[SG4] UBC (space group Cmcm, No. 63), (100)-oriented surface, film thickness 3.6 Å: DOS within ~0.2 eV of E_F = 1.690 states/eV per atom
[PBEsol] Zr6N2O (space group Pnnm, No. 58), (001)-oriented surface, film thickness 14.6 Å: DOS within ~0.2 eV of E_F = 0.651 states/eV per atom
[vdW-DF3-opt1] AuNiBi2 (space group P-3m1, No. 164), (10-10)-oriented surface, film thickness 11.3 Å: DOS within ~0.2 eV of E_F = 0.494 states/eV per atom
[PBEsol] ZrPtGa2 (space group Pnma), (001) surface, 4.9 Å film: DOS within ~0.2 eV of E_F = 0.583 states/eV per atom
[TASK] α-Ti (space group P63/mmc): DOS within ~0.2 eV of E_F = 0.788 states/eV per atom, Fermi velocity averaged over the Fermi surface = 3.546 10⁵ m/s
[PBEsol] Sc3PdO (space group Cmcm), (110) surface, 6.4 Å film: DOS within ~0.2 eV of E_F = 0.816 states/eV per atom
[BEEF-vdW] Cu3SbTe4 (space group Pmn21), (110) surface, 11.1 Å film: DOS within ~0.2 eV of E_F = 0.583 states/eV per atom
[HISS] Ti4NiZn (space group P4/mmm, No. 123), (101)-oriented surface, film thickness 11.4 Å: DOS within ~0.2 eV of E_F = 0.527 states/eV per atom
[BLYP] Zn2ZrGe2 (space group Cmcm, No. 63): DOS within ~0.2 eV of E_F = 0.304 states/eV per atom
[mBEEF] LiUN2 (space group I4_1/amd, No. 141), (001)-oriented surface, film thickness 13.8 Å: DOS within ~0.2 eV of E_F = 0.582 states/eV per atom, spin polarisation near the Fermi level = 99.97 %, highest spin magnetic moment among all atomic sites = 1.285 μ_B
[HSE06] W2Mo3, film, in (110) orientation,, about 9 Å thick, with niobium in place of the outermost molybdenum: DOS within ~0.2 eV of E_F = 0.569 states/eV per atom
[PBEsol] TaW2Mo (space group Imm2, No. 44), (010)-oriented surface, film thickness 4.5 Å: DOS within ~0.2 eV of E_F = 1.219 states/eV per atom
[HSEsol] MgZnGa (space group P-6m2), (11-20) surface, 8.7 Å film (remark: doubtful): DOS within ~0.2 eV of E_F = 0.391 states/eV per atom
[LDA] Ir3Co2 (space group R-3m): DOS within ~0.2 eV of E_F = 1.284 states/eV per atom, spin polarisation near the Fermi level = -11.74 %, highest spin magnetic moment among all atomic sites = 1.359 μ_B
[HISS] YPt4Ge, film, in (001) orientation,, ~14 Å thick, indexed on the ordered crystal's axes: DOS within ~0.2 eV of E_F = 0.273 states/eV per atom
[r2SCAN] Zr8Sn (space group I4/mmm, No. 139), (110)-oriented surface, film thickness 20.4 Å: DOS within ~0.2 eV of E_F = 1.355 states/eV per atom